Calculated properties

Compound, System, Theory, Remark, In 3d BE shift vs. mean In BE of the defect-free film [eV]
amorphous InGaZnO4, "In atom (neighbours O at 2.09, 2.09, 2.14 and 2.30 Å; H at 1.84 Å; nearest metal Ga at 3.14 Å; 1.84 Å from the defect) at an O vacancy holding one H (charge -1; as H on metal; the missing O was bonded to 1 In, 2 Ga and 1 Zn; nearest metals Ga at 2.0 Å, Zn at 2.0 Å, Ga at 2.2 Å, In at 2.4 Å and Zn at 3.3 Å)", HSE06 ΔSCF on r2SCAN geometries, "not checked against measurements; a learned potential made the glass; it may ionize in a larger cell; metals trap two of the electrons, and in HSE06 such forms are almost never as stable as charge +1; without the cell's charged background, about 0.2 eV higher per unit of positive charge", -0.51